DFT results

rock-salt lithium iodide; vdW-DF-cx; frequency of the q = 0 transverse optical mode 167 cm-1; vs experimental value: zone-centre TO phonon = 144 cm⁻¹ (NaCl structure)